Q: What does r²SCAN with half a core hole give for an O atom (neighbours Ga at 1.85 Å (which has 4 O), Ga at 1.94 Å (4 O), Zn at 1.96 Å (4 O)) in non-crystalline InGaZnO4 (pristine, quenched model 5, 1 eV broadening, energies calibrated against the measured ZnO peak) (remark: such values missed their lab check; a learned potential made the glass)?
A: The O K-edge absorption threshold (taken at a cross-section of 0.25 Mb) is 532.31 eV, the center of mass of the O K-edge XAS spectrum between 528 and 548 eV is 539.20 eV, the O K-edge XANES peak energy (peak 1 of 3) is 535.8 eV, the O K-edge absorption peak energy (2nd of 3 peaks) is 538.3 eV and the hν at O K-edge XAS peak 3 of 3 is 545.4 eV.

Q: What does LAK with a full core hole on r²SCAN geometries give for an O atom (of a hydroxyl; neighbours Ga at 1.87 Å (which has 4 O), Ga at 1.94 Å (6 O); H at 1.007 Å; 1.01 Å from the defect) at interstitial H (charge +1; as a hydroxyl; nearest metals Ga at 2.3 Å, In at 2.4 Å, Ga at 2.5 Å, Ga at 2.8 Å and In at 3.0 Å) in amorphous phase of In-Ga-Zn-O with 2:1:1 cation stoichiometry (spectrum broadened by 1 eV, photon energies calibrated using the experimental ZnO peak) (remark: such values missed their lab check; a learned potential made the glass)?
A: The O K-edge absorption threshold (taken at a cross-section of 0.25 Mb) is 534.36 eV, the center of mass of the O K-edge XAS spectrum between 528 and 548 eV is 540.15 eV, the O K-edge XANES peak energy (peak 1 of 2) is 537.8 eV and the O K-edge absorption peak energy (2nd of 2 peaks) is 539.6 eV.

Q: What does r²SCAN with half a core hole give for an O atom (neighbours Zn at 1.97 Å (which has 4 O), Zn at 2.00 Å (4 O), Zn at 2.01 Å (4 O), Zn at 2.03 Å (4 O)) in amorphous phase of In-Ga-Zn-O with 1:1:2 cation stoichiometry (pristine, quenched model 3, 1 eV broadening, energies calibrated against the measured ZnO peak) (remark: such values missed their lab check; a learned potential made the glass)?
A: The O K-edge absorption threshold (taken at a cross-section of 0.25 Mb) is 532.32 eV, the center of mass of the O K-edge XAS spectrum between 528 and 548 eV is 538.59 eV, the O K-edge XANES peak energy (peak 1 of 2) is 536.7 eV and the O K-edge absorption peak energy (2nd of 2 peaks) is 539.7 eV.

Task: estimate the r²SCAN with a full core hole result for an O atom (neighbours Ga at 1.86 Å (which has 5 O), In at 2.08 Å (5 O), In at 2.08 Å (5 O)) in amorphous phase of In-Ga-Zn-O with 1:2:1 cation stoichiometry (pristine, quenched model 2, 1 eV broadening, energies calibrated against the measured ZnO peak) (remark: such values missed their lab check; a learned potential made the glass).
Answer: O K-edge absorption threshold (taken at a cross-section of 0.25 Mb) 531.08 eV, center of mass of the O K-edge XAS spectrum between 528 and 548 eV 538.84 eV, O K-edge XANES peak energy (peak 1 of 4) 532.2 eV, O K-edge absorption peak energy (2nd of 4 peaks) 535.5 eV, hν at O K-edge XAS peak 3 of 4 537.8 eV and energy position of peak 4 of 4 in the O K-edge X-ray absorption near-edge structure 546.5 eV

Task: estimate the LAK with a full core hole on r²SCAN geometries result for an O atom (neighbours Zn at 1.93 Å (which has 4 O), In at 2.05 Å (5 O), In at 2.08 Å (6 O)) in amorphous In-Ga-Zn oxide (In:Ga:Zn = 10:1:1) (defect-free, quenched sample 1, 1 eV broadening, energy scale calibrated to ZnO's measured peak) (remark: such values missed their lab check; a learned potential made the glass).
Answer: O K-edge absorption threshold (taken at a cross-section of 0.25 Mb) 531.31 eV, center of mass of the O K-edge XAS spectrum between 528 and 548 eV 538.16 eV, O K-edge XANES peak energy (peak 1 of 3) 532.8 eV, O K-edge absorption peak energy (2nd of 3 peaks) 536.3 eV and hν at O K-edge XAS peak 3 of 3 538.1 eV

Task: estimate the LAK with a full core hole on r²SCAN geometries result for an O atom (neighbours Ga at 1.91 Å (which has 4 O), Ga at 1.95 Å (4 O), Zn at 2.01 Å (4 O), In at 2.29 Å (5 O); 2.62 Å from the defect) at an O vacancy (charge 0; the missing O was bonded to 2 In, 1 Ga and 1 Zn; nearest metals In at 1.4 Å, Ga at 1.6 Å, In at 2.5 Å, Zn at 2.6 Å and Ga at 3.7 Å) in amorphous phase of In-Ga-Zn-O with 1:3:2 cation stoichiometry (spectrum broadened by 1 eV, photon energies calibrated using the experimental ZnO peak) (remark: such values missed their lab check; a learned potential made the glass).
Answer: O K-edge absorption threshold (taken at a cross-section of 0.25 Mb) 532.45 eV, center of mass of the O K-edge XAS spectrum between 528 and 548 eV 538.62 eV, O K-edge XANES peak energy (peak 1 of 3) 534.8 eV, O K-edge absorption peak energy (2nd of 3 peaks) 537.3 eV and hν at O K-edge XAS peak 3 of 3 544.2 eV

Task: estimate the r²SCAN with a full core hole result for an O atom (neighbours Ga at 1.87 Å (which has 4 O), Ga at 1.89 Å (5 O), Ga at 2.07 Å (6 O), Ga at 2.32 Å (5 O)) in non-crystalline Ga2O3 (pristine, quenched model 4, 1 eV broadening, energies calibrated against the measured ZnO peak) (remark: such values missed their lab check; a learned potential made the glass).
Answer: O K-edge absorption threshold (taken at a cross-section of 0.25 Mb) 532.77 eV, center of mass of the O K-edge XAS spectrum between 528 and 548 eV 538.91 eV, O K-edge XANES peak energy (peak 1 of 3) 534.4 eV, O K-edge absorption peak energy (2nd of 3 peaks) 537.7 eV and hν at O K-edge XAS peak 3 of 3 540.5 eV

Task: estimate the LAK with a full core hole on r²SCAN geometries result for an O atom (neighbours Ga at 1.82 Å (which has 4 O), In at 2.06 Å (5 O), In at 2.22 Å (6 O)) in amorphous InGaO_x (In/Ga = 3/1) (pristine, quenched model 4, 1 eV broadening, energies calibrated against the measured ZnO peak) (remark: such values missed their lab check; a learned potential made the glass).
Answer: O K-edge absorption threshold (taken at a cross-section of 0.25 Mb) 531.87 eV, center of mass of the O K-edge XAS spectrum between 528 and 548 eV 538.58 eV, O K-edge XANES peak energy (peak 1 of 4) 533.7 eV, O K-edge absorption peak energy (2nd of 4 peaks) 536.3 eV, hν at O K-edge XAS peak 3 of 4 538.5 eV and energy position of peak 4 of 4 in the O K-edge X-ray absorption near-edge structure 541.9 eV

Task: estimate the r²SCAN with a full core hole result for an O atom (neighbours Ga at 1.94 Å (which has 5 O), Zn at 1.96 Å (4 O), In at 2.21 Å (6 O), In at 2.25 Å (5 O); 2.45 Å from the defect) at an O vacancy (charge 0; the missing O was bonded to 3 In and 1 Zn; nearest metals In at 1.9 Å, In at 2.2 Å, Zn at 2.3 Å, In at 2.3 Å and Zn at 3.2 Å) in amorphous phase of In-Ga-Zn-O with 4:2:3 cation stoichiometry (spectrum broadened by 1 eV, photon energies calibrated using the experimental ZnO peak) (remark: such values missed their lab check; a learned potential made the glass; it may ionize in a larger cell).
Answer: O K-edge absorption threshold (taken at a cross-section of 0.25 Mb) 531.78 eV, center of mass of the O K-edge XAS spectrum between 528 and 548 eV 538.97 eV, O K-edge XANES peak energy (peak 1 of 4) 533.7 eV, O K-edge absorption peak energy (2nd of 4 peaks) 539.8 eV, hν at O K-edge XAS peak 3 of 4 544.2 eV and energy position of peak 4 of 4 in the O K-edge X-ray absorption near-edge structure 546.9 eV

Task: estimate the r²SCAN with half a core hole result for an O atom (neighbours Zn at 1.91 Å (which has 4 O), Zn at 2.02 Å (5 O), Zn at 2.06 Å (4 O), In at 2.23 Å (6 O)) in amorphous InZnO_x (In/Zn = 1/1) (pristine, quenched model 4, 1 eV broadening, energies calibrated against the measured ZnO peak) (remark: such values missed their lab check; a learned potential made the glass).
Answer: O K-edge absorption threshold (taken at a cross-section of 0.25 Mb) 531.51 eV, center of mass of the O K-edge XAS spectrum between 528 and 548 eV 538.67 eV, O K-edge XANES peak energy (peak 1 of 2) 534.8 eV and O K-edge absorption peak energy (2nd of 2 peaks) 543.4 eV

Q: What does LAK with a full core hole on r²SCAN geometries give for an O atom (neighbours In at 2.06 Å (which has 5 O), In at 2.08 Å (6 O), In at 2.10 Å (6 O)) in amorphous phase of In-Ga-Zn-O with 3:1:2 cation stoichiometry (quenched sample #4, defects: none, rearranged to lower energy, broadening: 1 eV, energy calibration: measured ZnO peak) (remark: such values missed their lab check; a learned potential made the glass)?
A: The O K-edge absorption threshold (taken at a cross-section of 0.25 Mb) is 531.06 eV, the center of mass of the O K-edge XAS spectrum between 528 and 548 eV is 538.33 eV, the O K-edge XANES peak energy (peak 1 of 3) is 533.3 eV, the O K-edge absorption peak energy (2nd of 3 peaks) is 537.2 eV and the hν at O K-edge XAS peak 3 of 3 is 546.6 eV.

Q: What does LAK with a full core hole on r²SCAN geometries give for an O atom (neighbours Ga at 1.86 Å (which has 4 O), Zn at 1.88 Å (4 O), In at 2.10 Å (5 O)) in amorphous phase of In-Ga-Zn-O with 2:1:2 cation stoichiometry (pristine, quenched model 2, 1 eV broadening, energies calibrated against the measured ZnO peak) (remark: such values missed their lab check; a learned potential made the glass)?
A: The O K-edge absorption threshold (taken at a cross-section of 0.25 Mb) is 532.45 eV, the center of mass of the O K-edge XAS spectrum between 528 and 548 eV is 538.60 eV, the O K-edge XANES peak energy (peak 1 of 3) is 535.2 eV, the O K-edge absorption peak energy (2nd of 3 peaks) is 537.2 eV and the hν at O K-edge XAS peak 3 of 3 is 547.4 eV.

Task: estimate the r²SCAN with a full core hole result for an O atom (neighbours Zn at 1.87 Å (which has 4 O), Zn at 1.89 Å (4 O), Zn at 1.89 Å (5 O); 1.98 Å from the defect) at an O vacancy (charge +2; the missing O was bonded to 1 Ga and 3 Zn; nearest metals Zn at 1.8 Å, Zn at 2.3 Å, Zn at 2.3 Å, Ga at 2.3 Å and Ga at 3.2 Å) in amorphous In-Ga-Zn oxide (In:Ga:Zn = 1:1:4) (1 eV broadening, energy scale calibrated to ZnO's measured peak) (remark: such values missed their lab check; a learned potential made the glass; includes a lasting rearrangement of the glass).
Answer: O K-edge absorption threshold (taken at a cross-section of 0.25 Mb) 531.48 eV, center of mass of the O K-edge XAS spectrum between 528 and 548 eV 538.43 eV, O K-edge XANES peak energy (peak 1 of 3) 535.4 eV, O K-edge absorption peak energy (2nd of 3 peaks) 542.8 eV and hν at O K-edge XAS peak 3 of 3 546.4 eV

Q: What does r²SCAN with half a core hole give for an O atom (neighbours Zn at 1.90 Å (which has 4 O), Zn at 1.91 Å (4 O), In at 2.00 Å (4 O); 3.73 Å from the defect) at an O vacancy (charge +2; the missing O was bonded to 1 Ga and 2 Zn; nearest metals Ga at 1.8 Å, Zn at 2.6 Å, Zn at 3.0 Å, Zn at 3.3 Å and Zn at 3.5 Å) in amorphous phase of In-Ga-Zn-O with 1:3:6 cation stoichiometry (spectrum broadened by 1 eV, photon energies calibrated using the experimental ZnO peak) (remark: such values missed their lab check; a learned potential made the glass; includes a lasting rearrangement of the glass)?
A: The O K-edge absorption threshold (taken at a cross-section of 0.25 Mb) is 531.02 eV, the center of mass of the O K-edge XAS spectrum between 528 and 548 eV is 538.66 eV, the O K-edge XANES peak energy (peak 1 of 3) is 536.9 eV, the O K-edge absorption peak energy (2nd of 3 peaks) is 543.3 eV and the hν at O K-edge XAS peak 3 of 3 is 546.0 eV.

Q: What does r²SCAN with half a core hole give for the mean spectrum of 8 random O atoms in amorphous In-Ga-Zn oxide (In:Ga:Zn = 2:2:1) (defect-free, quenched sample 2, 1 eV broadening, energy scale calibrated to ZnO's measured peak) (remark: such values missed their lab check; a learned potential made the glass)?
A: The O K-edge absorption threshold (taken at a cross-section of 0.25 Mb) is 531.66 eV, the center of mass of the O K-edge XAS spectrum between 528 and 548 eV is 538.65 eV and the O K-edge absorption peak energy (single peak) is 538.7 eV.